Calculated properties

r²SCAN run on Rh2Sb (100) surface (Pnma), 8.5 Å thick film finished: specific surface energy = 1.3 J m⁻²
PBEsol run on V3PdCu (110) surface (I4mm), 6.4 Å thick film finished: specific surface energy = 2.4 J m⁻²
PBEsol run on NbCo (10-10) surface (P63/mmc), 12.9 Å thick film finished: specific surface energy = 2.9 J m⁻²
EAM (force field) run on PdAuAg4 (C2/m), (100) surface, 8.5 Å film finished: specific surface energy = 1.1 J m⁻²